DFT results

compound & functional & remark & rigid work of separation [J m⁻²] \\
\hline
V3Ni on amorphous SiO2 & DFT-r2SCAN & a learned potential made the glass & 1.626 \\